First-principles data

Within r2SCAN meta-GGA, SnClF3 (space group Cmcm) (at 3 GPa) is found to have a m_e* of 0.52 m0.

Within SCAN+rVV10, cubic sodium metatantalate (space group Pm-3m) (remark: doubtful) is found to have a m_e* of 0.41 m0.

Within HSE06 hybrid DFT, beryllium zinc sulfide (Be2Zn5S7) (space group R3m) is found to have a m_e* of 0.27 m0.

lithium titanium niobium oxide (Li2Ti7Nb6O30) (space group P3) (-3% uniaxial deformation along [1-100]) was studied in SCAN+rVV10, where its m_e* equals 2.77 m0.

SrHOCl (space group P63mc) (+1.5% biaxial strain in the (11-20) plane) was studied in mBJ, where its m_e* equals 0.51 m0.

Within SCAN+rVV10, zinc-blende aluminium nitride (at 3 GPa) is found to have a m_e* of 0.37 m0.

Within mBEEF, calcium tin oxide (CaSnO2) (space group Pmmn) is found to have a m_e* of 0.42 m0.

Within DFT (PBEsol), rosiaite-type lead metaantimonate is found to have a m_e* of 0.40 m0.

Within DFT (PBEsol), Ge2SnSiO8 (space group Pmmm) (-1% uniaxial strain along [001]) is found to have a m_e* of 0.25 m0.

Within HSE06+D3, C20Cl14N4 (space group P-1) (at 3 GPa) is found to have a m_e* of 1.82 m0.

Within GLLB-SC, PbSnCaSrTe4 (space group P2/m) (+1% uniaxial deformation along [010]) is found to have a m_e* of 0.24 m0.

Within TM, LiCN (space group Pnma) (+1.2% shear strain between [001] and [010]) is found to have a m_e* of 1.40 m0.

Within DFT (PBEsol), Cu2SiSe3 (space group P2_1/c) (+1.5% equibiaxial strain in (001)) is found to have a m_e* of 0.12 m0.

Mg2PbSnSe2Te2 (space group P3m1) (-3% equibiaxial strain in (0001)) was studied in TASK, where its m_e* equals 0.46 m0.

sodium lanthanum indium iodide (NaLaIn2I6) (space group R3) was studied in vdW-DF-C09 (remark: doubtful: it relaxed to a cell whose proportions differ from the given one's by over 8%), where its m_e* equals 1.66 m0.

Within MVS, MgHfF6 (space group P-31c) (remark: doubtful) is found to have a m_e* of 4.73 m0.

Within HSE06 hybrid DFT, P3Cl14Br (space group I4/m) (-3% uniaxial deformation along [110]) is found to have a m_e* of 0.69 m0.

wurtzite lithium bromide (at 1.5 GPa) was studied in DFT (PBEsol), where its m_e* equals 0.39 m0.

C5H10N10S2 (space group P-1) was studied in TASK (remark: doubtful), where its m_e* equals 3.53 m0.

barium copper titanium sulfide (BaCu2TiS4) (space group I222) (at 1.5 GPa) was studied in SCAN, where its m_e* equals 0.86 m0.

C16H14IN3S2 (space group P1) (at 6 GPa) was studied in rVV10, where its m_e* equals 2.21 m0.

Ca2B2SiO7 (space group P-421m) (+1% uniaxial strain along [100]) was studied in DFT (PBEsol), where its m_e* equals 0.56 m0.

Hf2N2Se (space group P63/mmc) (+1.6% biaxial strain in the (0001) plane, other dimensions held) was studied in mBJ, where its m_e* equals 0.46 m0.

Within MS-PBEl, tetragonal CHN (at 2 GPa) (remark: doubtful) is found to have a m_e* of 0.98 m0.